{"formula": "AuCsO", "sg": "I4/mmm", "xc": "MACE-MPA-0 (machine-learned potential)", "single-crystal elastic constant C44 [GPa]": 5.97, "Voigt-Reuss-Hill Poisson ratio ν_VRH": 0.337, "longitudinal acoustic velocity (polycrystalline average) [km/s]": 2.254, "polycrystalline transverse sound velocity [km/s]": 1.118, "θ_D^el [K]": 122.3}
{"formula": "PtIr₅", "sg": "Cmmm", "xc": "rev-vdW-DF2", "density of states within about 0.2 eV of the Fermi energy [states/eV per atom]": 1.010}
{"formula": "RhLi₃H₄", "sg": "Cmcm", "case": "neutral Liᵢ defect, 48-atom simulation cell, with respect to the elemental phases", "xc": "MACE-MPA-0 (machine-learned potential)", "E_form [eV]": -0.52}
{"formula": "ordered Sn₀.₂₅Si₀.₇₅", "sg": "P1", "xc": "HSE06+BSE", "optical transition energy (median) [eV]": 2.716}
{"formula": "Ca3Pt7Cu2", "sg": "C2/m", "case": "neutral Cu-on-Pt antisite (6-fold site), 36-atom cell, from the pure elements", "xc": "PET-MAD-S 1.6 (machine-learned potential)", "E_form [eV]": 0.74}
{"formula": "Ni₅TiSi", "sg": "P4/mmm", "case": "Co_{Ni} defect (12-fold site), site fraction 1/20", "xc": "optB86b-vdW", "density of states within about 0.4 eV of the Fermi energy [states/eV per atom]": 0.243}
{"formula": "AlZn₄Ti₅ (110)", "sg": "P4/mmm", "case": "4.0 Å thick film", "xc": "DFT (PBEsol)", "total magnetic moment per atom [Bohr magnetons per atom]": 0.50}
{"formula": "Ta₄Hf₄Te₃Se", "sg": "I4mm", "xc": "HSE06+D3(BJ)", "density of states within about 0.4 eV of the Fermi energy [states/eV per atom]": 0.446, "HfTaSe–HfTaTe mixing energy (P4/nmm endmembers as reference) [meV per atom]": 8.163}
{"formula": "CuYS₂", "sg": "P3m1", "xc": "MS1", "hole effective mass m_h* harmonically averaged over directions [mₑ]": 0.597}
{"formula": "Nb2MoCo", "sg": "Fm-3m", "xc": "r2SCAN meta-GGA", "remark": "without LO-TO splitting", "top zone-centre optical mode [cm-1]": 228}
{"formula": "SnGe₁₁", "sg": "Pm", "case": "neutral V_{Ge} defect (site 4 of 11), 24 atoms per supercell", "xc": "SCAN", "remark": "doubtful: a label or description may not fit the structure that was computed", "density of states within about 0.4 eV of the Fermi energy [states/eV per atom]": 0.170}
{"formula": "Al₃Cu₂CoZrSc₂ (010)", "sg": "Amm2", "case": "11.3 Å thick film", "xc": "r2SCAN meta-GGA", "surface formation energy [J/m2]": 1.62}